Simulation summary

PtCuAl in Imma by DFT-LDA -> heat of formation -0.49 eV/atom